{"formula": "O vacancy in an Mo(110)–m-HfO2(010)–Mo(110) sandwich containing 5.6 surplus O atoms per nm²", "case": "1.7 Å from the outermost electrode layer at interface 2, site with 2 Hf + 2 Mo nearest neighbours, areal density 9.4×10¹³ cm⁻²", "xc": "PBEsol", "remark": "one site in one model", "defect-induced gain in Bader electrons of the electrode": 0.81}